## NiPtAl2 (P4/mmm, No. 123), uniaxially strained by +1.6% along [001]
r2SCAN+rVV10 results
V/N: 13 Å^3/atom

## In4Sb3P (Cm)
PET-MAD-S 1.6 (machine-learned potential) results
E_form: -0.2 eV atom⁻¹